Calculations on La6As3P [Cm, #8] (+0.5% [100] uniaxial strain) with SevenNet-0 (machine-learned potential) yield a V/N of 32.6 Å3/atom.